We ran OFR2 on NiSe2 [Pbca] and found that its electronic density of states near the Fermi level (within about 0.4 eV) is 0.668 states/eV per atom.
We ran r²SCAN on Mn₂Cu₉Sb [P4/mmm] (on the lattice of Mn2Ni9Sb) and found that its electronic density of states near the Fermi level (within about 0.4 eV) is 0.369 states/eV per atom, its degree of spin polarisation around EF is -36.54 % and its largest local magnetic moment (spin contribution) is 3.821 Bohr magnetons.
We ran r²SCAN on Nb4GaS8 [F-43m] (at 8 GPa) and found that its electronic density of states near the Fermi level (within about 0.4 eV) is 0.451 states/eV per atom.
When Pt₅PdCo₆ [Immm] is calculated with r²SCAN, the electronic density of states near the Fermi level (within about 0.4 eV) is 0.831 states/eV per atom, the degree of spin polarisation around EF is -63.23 % and the largest local magnetic moment (spin contribution) is 2.184 Bohr magnetons.
We ran BEEF-vdW on HfTiSe₄ [Cm] and found that its electronic density of states near the Fermi level (within about 0.4 eV) is 0.254 states/eV per atom.
We ran r²SCAN on ScRhPb [Pnma] and found that its electronic density of states near the Fermi level (within about 0.4 eV) is 0.468 states/eV per atom.
When Ag₂FeCuP₂O₈ [P4̄] (on the lattice of Ag2FeCuAs2O8) is calculated with GGA-PBEsol (remark: doubtful), the electronic density of states near the Fermi level (within about 0.4 eV) is 0.234 states/eV per atom and the degree of spin polarisation around EF is -85.55 %.
When Cr₃WTi₂C₆ [C2/m] (-3% uniaxial strain along [010]) is calculated with GGA-PBEsol, the electronic density of states near the Fermi level (within about 0.4 eV) is 0.636 states/eV per atom, the degree of spin polarisation around EF is 25.84 %, the largest local magnetic moment (spin contribution) is 0.892 Bohr magnetons, the E(ε) − E(0) is 12.58 meV/atom and the uniaxial tensile stress (negative in compression) is -14.79 GPa.
We ran HSE06 on Ni7PtSn8 [P-3m1] and found that its electronic density of states near the Fermi level (within about 0.4 eV) is 0.343 states/eV per atom.
When CaCu₂O₃ [Pmmn] (+1% biaxial strain in the (001) plane) is calculated with r²SCAN, the electronic density of states near the Fermi level (within about 0.4 eV) is 0.283 states/eV per atom, the E(ε) − E(0) is 1.535 meV/atom and the mean biaxial stress (tension positive) is 1.954 GPa.
We ran r²SCAN on Sc₂Mn₃Fe [P6₃/mmc] and found that its electronic density of states near the Fermi level (within about 0.4 eV) is 0.984 states/eV per atom, its degree of spin polarisation around EF is -14.00 % and its largest local magnetic moment (spin contribution) is 2.331 Bohr magnetons.
When W₂Pd₂AgAu [Imma] (at 4 GPa) is calculated with r²SCAN, the electronic density of states near the Fermi level (within about 0.4 eV) is 0.422 states/eV per atom.
We ran optPBE-vdW on Y₄Si₅Ge₃ [C2] and found that its electronic density of states near the Fermi level (within about 0.4 eV) is 0.382 states/eV per atom.
We ran GGA-PBEsol on Fe₂Ir₃ [C2/m] (spins up-up-down) and found that its electronic density of states near the Fermi level (within about 0.4 eV) is 1.141 states/eV per atom, its degree of spin polarisation around EF is -5.49 %, its largest local magnetic moment (spin contribution) is 2.389 Bohr magnetons and its energy relative to the FM-initialized state is -21.56 meV per Fe atom.
We ran HSE06 on In₆N₂P₃Sb [Pm] (+1% biaxial strain in the (010) plane, other dimensions held) and found that its electronic density of states near the Fermi level (within about 0.4 eV) is 0.068 states/eV per atom.
We ran rMS-RPBEl on ZrTeSe [P3̄m1] (on the lattice of PdTeSe) and found that its electronic density of states near the Fermi level (within about 0.4 eV) is 0.358 states/eV per atom.